DFT results

With r2SCAN, we obtain for TiMoC2 in R-3m an average DOS within approximately ±0.4 eV of the Fermi level of 0.332 states/eV per atom.
Calculations on AuCuRu₄Sc₆ in I4/mmm with MS-B86bl yield an average DOS within approximately ±0.4 eV of the Fermi level of 0.480 states/eV per atom.
Calculations on a neutral missing Ru atom in CeP₂Ru₂ in I4/mmm (supercell of 25 atoms) with PBEsol yield an average outward displacement of the defect's nearest neighbors of -0.116 Å and a maximum host-atom displacement of 0.117 Å.
With HSE06, we obtain for CoCuPtTi in P2₁/m an average DOS within approximately ±0.4 eV of the Fermi level of 0.293 states/eV per atom.
Calculations on In2Al4As3Sb3 in P3m1 with HSE06 yield a calculated largest eigenvalue gap in the neighborhood of the Fermi level of 0.437 eV and a calculated energy separation between the highest filled and lowest empty states of 0.437 eV.
Calculations on neutral In on the Ca site in CaIn₂O₆Ti in R3 (supercell of 40 atoms) with HSE06 yield a calculated largest eigenvalue gap in the neighborhood of the Fermi level of 3.786 eV and a calculated energy separation between the highest filled and lowest empty states of 0.000 eV.
Calculations on a neutral missing In atom (site 1 of 3) in AlAs₈Ga₄In₃ in Cm (supercell of 32 atoms) with HSE06 yield a calculated largest eigenvalue gap in the neighborhood of the Fermi level of 0.692 eV and a calculated energy separation between the highest filled and lowest empty states of 0.000 eV.
With HSE03, we obtain for the (11-20) surface of IrCo2Ni in P-6m2 (7.8 Å film) a work function Φ of 4.29 eV.
Calculations on AlBaInPo₄ in I222 with PET-MAD-S 1.6 (machine-learned potential) yield a ΔH_f of -0.78 eV per atom.
With r2SCAN+D3(BJ), we obtain for LiSc2NbN4 in Fmm2 a directionally averaged hole effective mass (harmonic mean) of 0.916 m_e.
Calculations on a neutral In-on-Y antisite in CaYPt4In2 in P-6m2 (32-atom cell) with r2SCAN yield an average DOS within approximately ±0.4 eV of the Fermi level of 0.411 states/eV per atom.
Calculations on the (100) facet of Ga₂Nb₂Ti in P4/mbm (slab thickness = 13.6 Å) with r2SCAN yield an average nearest-neighbor distance ⟨d_NN⟩ of 2.590 Å, an extent of the slab's atomic coordinates along the surface normal of 12.41 Å and a minimum interatomic distance of 2.491 Å.